* NaSb₃O₄Cl₂ in #38: strained cells' levels (r²SCAN, without spin-orbit coupling) deformation potential Ξ of the conduction band 5.1 eV
* PbSb₂Te₄ in #166, temperature: 600, bands: hse06, carriers: electrons, doping: 19: strained cells' levels (r²SCAN, without spin-orbit coupling) deformation potential Ξ of the conduction band 3.8 eV
* Mg₂Te₃O₈ in #15: strained cells' levels (r²SCAN, without spin-orbit coupling) deformation potential Ξ of the conduction band 2.5 eV
* In2Ga4O9 in C2/m, temperature: 900, bands: hse06, carriers: electrons, doping: 19: strained cells' levels (r²SCAN, without spin-orbit coupling) deformation potential Ξ of the conduction band 6.2 eV
* ilmenite CdSnO3 in R-3: strained cells' levels (r²SCAN, without spin-orbit coupling) deformation potential Ξ of the conduction band 5.8 eV
* In2SiTe in I-42d, temperature: 600, bands: hse06, carriers: electrons, doping: 19: strained cells' levels (r²SCAN, without spin-orbit coupling) deformation potential Ξ of the conduction band 6.4 eV
* ordered Mg₀.₈Zn₀.₂Se in #160: strained cells' levels (r²SCAN, without spin-orbit coupling) deformation potential Ξ of the conduction band 3.2 eV
* rock salt CaPo: strained cells' levels (r²SCAN, without spin-orbit coupling) deformation potential Ξ of the conduction band 3.1 eV
* Ga4GeSb2Se in I-42m: strained cells' levels (r²SCAN, without spin-orbit coupling) deformation potential Ξ of the conduction band 5.3 eV
* ordered Cd₀.₈Zn₀.₂Se in #82, temperature: 900, bands: hse06, carriers: electrons, doping: 19: strained cells' levels (r²SCAN, without spin-orbit coupling) deformation potential Ξ of the conduction band 4.5 eV
* Mg₂HgS₃ in #36, temperature: 600, bands: hse06, carriers: electrons, doping: 19: strained cells' levels (r²SCAN, without spin-orbit coupling) deformation potential Ξ of the conduction band 3.0 eV
* gamma-Ca₂SiO₄: strained cells' levels (r²SCAN, without spin-orbit coupling) deformation potential Ξ of the conduction band 1.5 eV
* HgSiN₂ in #33: strained cells' levels (r²SCAN, without spin-orbit coupling) deformation potential Ξ of the conduction band 3.9 eV
* RhSbTe in #198: strained cells' levels (r²SCAN, without spin-orbit coupling) deformation potential Ξ of the conduction band 2.3 eV
* PbLu₂Te₄ in #10: strained cells' levels (r²SCAN, without spin-orbit coupling) deformation potential Ξ of the conduction band 1.9 eV
* CdZn₂O₃ in #9: strained cells' levels (r²SCAN, without spin-orbit coupling) deformation potential Ξ of the conduction band 2.6 eV